Simulation summary

1. Ga4N3As (Cm): GGA-PBEsol mean distance from Ga to its 2 nearest neighbours 1.997 Å
2. ordered In0.5Al0.25Ga0.25S0.5Te0.5 (C2): GGA-PBE mean distance from Ga to its 2 nearest neighbours 2.348 Å, mean distance from Al to its 2 nearest neighbours 2.588 Å